Simulation summary

manganese cobalt silver antimonide Mn2CoAgSb2 (R3m, no. 160), -3% uniaxial strain along [11-20]; MACE-MPA-0 (machine-learned potential); energy relative to the unstrained cell 3.421 meV/atom; uniaxial stress, positive in tension -1.839 GPa
MnP-type NiSi (Pnma), -1% biaxial strain in the (001) plane; PET-OMat-S (machine-learned potential); energy relative to the unstrained cell 2.023 meV/atom; mean in-plane stress, positive in tension -2.736 GPa
GeSi2 (P-3m1, no. 164), -3.6% biaxial strain in the (0001) plane; DFT (r2SCAN); energy relative to the unstrained cell 39.39 meV/atom; mean in-plane stress, positive in tension -8.827 GPa
GeSc2SeTe3 (Imm2, no. 44), +1.6% uniaxial strain along [010], other dimensions held; DFT (PBEsol); energy relative to the unstrained cell 2.506 meV/atom; uniaxial stress, positive in tension 2.035 GPa
sodium lithium fluoride Na5LiF6 (C2/m, no. 12), -1.5% uniaxial strain along [100]; PET-MAD-S 1.6 (machine-learned potential); energy relative to the unstrained cell 0.659 meV/atom; uniaxial stress, positive in tension -1.217 GPa
beryllium tantalum vanadium carbide Be2TaVC2 (P-6m2, no. 187), +1.5% biaxial strain in the (10-10) plane, other dimensions held; PET-OMat-S (machine-learned potential); energy relative to the unstrained cell 7.696 meV/atom; mean in-plane stress, positive in tension 8.830 GPa
Ge2SiSn (C2/m, no. 12), -2% biaxial strain in the (001) plane; GFN1-xTB (tight binding); energy relative to the unstrained cell 7.162 meV/atom; mean in-plane stress, positive in tension -2.267 GPa
cesium cadmium zinc oxide Cs2CdZnO3 (Pc, no. 7), +2% biaxial strain in the (100) plane; SevenNet-l3i5+D3(BJ) (machine-learned potential); energy relative to the unstrained cell 4.766 meV/atom; mean in-plane stress, positive in tension 1.932 GPa
Al7As4GaSb4 (Cm, no. 8), -1.5% biaxial strain in the (100) plane; PET-MAD-S 1.6 (machine-learned potential); energy relative to the unstrained cell 5.188 meV/atom; mean in-plane stress, positive in tension -2.143 GPa
Ge4ScBi3Te10 (Pm), +1.5% biaxial strain in the (001) plane; DFT (r2SCAN) (remark: doubtful); energy relative to the unstrained cell 3.926 meV/atom
Zn2SSe (P3m1), +2% biaxial strain in the (0001) plane; DFT (PBEsol); energy relative to the unstrained cell 6.650 meV/atom; mean in-plane stress, positive in tension 2.661 GPa
BaSrTi2O6 (I4mm), +2% biaxial strain in the (100) plane; rigid-ion Morse (force field) (remark: doubtful); energy relative to the unstrained cell 10.38 meV/atom; mean in-plane stress, positive in tension 6.476 GPa
barium tantalum titanium oxide Ba3TaTi2O9 (P4/mmm, no. 123), +2% biaxial strain in the (001) plane, other dimensions held; MACE-MPA-0 (machine-learned potential); energy relative to the unstrained cell 12.40 meV/atom; mean in-plane stress, positive in tension 6.920 GPa
magnesium zinc oxide Mg2ZnO3 (P-3m1, no. 164), +1% uniaxial strain along [0001]; DFT-LDA; energy relative to the unstrained cell 0.894 meV/atom; uniaxial stress, positive in tension 3.104 GPa
CHf2N2Ti (P3m1, no. 156), -0.5% biaxial strain in the (11-20) plane; SevenNet-l3i5 (machine-learned potential); energy relative to the unstrained cell 0.758 meV/atom; mean in-plane stress, positive in tension -2.151 GPa
α-tantalum hemicarbide (P-3m1, no. 164), -0.5% biaxial strain in the (0001) plane; DFT-LDA; energy relative to the unstrained cell 1.275 meV/atom; mean in-plane stress, positive in tension -3.099 GPa
C2GeSi9 (P3m1, no. 156), +1.5% biaxial strain in the (0001) plane; PET-MAD-S 1.6 (machine-learned potential); energy relative to the unstrained cell 4.610 meV/atom; mean in-plane stress, positive in tension 2.841 GPa
Ag2AsClTl2 (Pmn21, no. 31), -1% uniaxial strain along [001]; PET-MAD-S 1.6 (machine-learned potential); energy relative to the unstrained cell 0.184 meV/atom; uniaxial stress, positive in tension -0.218 GPa
In2Si2O7 (C2/m), +1% biaxial strain in the (001) plane; PET-MAD-S 1.6 (machine-learned potential); energy relative to the unstrained cell 1.631 meV/atom; mean in-plane stress, positive in tension 2.153 GPa
CdSSeZn (Cm, no. 8), +3% biaxial strain in the (010) plane; Stillinger-Weber (force field); energy relative to the unstrained cell 16.77 meV/atom; mean in-plane stress, positive in tension 3.672 GPa
intermetallic TiZr2Al (R-3m, no. 166), +1.6% uniaxial strain along [11-20]; EAM (force field); energy relative to the unstrained cell 0.828 meV/atom; uniaxial stress, positive in tension 0.859 GPa
strontium scandium tantalum oxide Sr2ScTaO6 (Amm2, no. 38), +5.4% shear strain between [001] and [100]; SevenNet-l3i5 (machine-learned potential); energy relative to the unstrained cell 8.151 meV/atom; shear stress 3.534 GPa
cobalt platinum nickel silicide CoPt2NiSi4 (Pm, no. 6), -1% biaxial strain in the (010) plane; MACE-MPA-0 (machine-learned potential); energy relative to the unstrained cell 1.708 meV/atom; mean in-plane stress, positive in tension -2.049 GPa
TiPt2NiSi4 (Pm), +2% biaxial strain in the (010) plane, other dimensions held; DFT (PBEsol) (remark: doubtful); energy relative to the unstrained cell 12.65 meV/atom
M'-type yttrium tantalate, -1% biaxial strain in the (010) plane; PET-OMat-S (machine-learned potential); energy relative to the unstrained cell 2.650 meV/atom; mean in-plane stress, positive in tension -3.401 GPa
indium aluminum antimonide InAlSb2 (R3m, no. 160), -1% uniaxial strain along [0001]; DFT (PBE); energy relative to the unstrained cell 0.777 meV/atom; uniaxial stress, positive in tension -0.746 GPa
KO2SSb (P4mm, no. 99), +4.5% shear strain between [001] and [110]; DFT (PBE); energy relative to the unstrained cell 3.002 meV/atom; shear stress 1.082 GPa
SSeW, two-dimensional structure, +1.5% biaxial strain in its plane; GFN1-xTB (tight binding); energy relative to the unstrained cell 5.443 meV/atom; mean in-plane stress, positive in tension 1.849 N/m
strontium ruthenium tin oxide Sr2RuSnO6 (C2/m, no. 12), +3% shear strain between [010] and [001]; SevenNet-l3i5 (machine-learned potential); energy relative to the unstrained cell 1.353 meV/atom; shear stress 1.117 GPa
lead titanium tin oxide Pb2TiSnO6 (I4mm, no. 107), +1% uniaxial strain along [100]; DFT (PBEsol); energy relative to the unstrained cell 0.739 meV/atom; uniaxial stress, positive in tension 2.033 GPa
wurtzite boron nitride, +2.25% shear strain between [1-100] and [11-20]; DFT (PBEsol); energy relative to the unstrained cell 3.768 meV/atom; shear stress 9.104 GPa
austenitic GaMnNi2, +0.5% biaxial strain in the (001) plane; PET-OMat-S (machine-learned potential); energy relative to the unstrained cell -0.080 meV/atom; mean in-plane stress, positive in tension -0.221 GPa